Calculated properties

TlSbP2S6 [P21, no. 4] was studied in DFT (r2SCAN), where its refractive indices for light polarised (along b) equals 2.497, its refractive indices for light polarised (at θ = 61° from z and φ = 180° from x) equals 2.533 and its refractive indices for light polarised (at θ = 29° from z and φ = 0° from x) equals 2.687.